DFT results

crystal & case & theory & result \\
\hline
α-cristobalite SiO2(101) with 4.9 single silanols per nm² & reaction O-SiH(NMe2)2* + NH2 → O-SiH(NMe2)(NMeCH2)* + NH3 (hydrogen abstraction by a radical; following O-H* + SiH(NMe2)3 → O-SiH(NMe2)2* + HNMe2; the grafted Si is bonded to one O of the surface), 1.63 nm² cell & r²SCAN+rVV10 & saddle-point distance R(N···H) of the bond formed in the reaction 1.48 Å; TS bond length of the scissile C-H bond 1.21 Å; transition-state ν$_{imag}$ (lower bound) 457 cm^-1 \\
β-Si$_3$N$_4$(0001) with respective NH$_2$ and NH surface densities of 6.0 and 6.0 nm⁻² & reaction N-SiH3* + NH2 → N-SiH2* + NH3 (hydrogen abstraction by a radical; following N-H* + SiH3(NiPr2) → N-SiH3* + HNiPr2; the grafted Si is bonded to one NH of the surface), lateral cell size 1.50 nm² & r²SCAN+rVV10 & saddle-point distance R(N···H) of the bond formed in the reaction 1.78 Å; TS bond length of the scissile Si-H bond 1.54 Å \\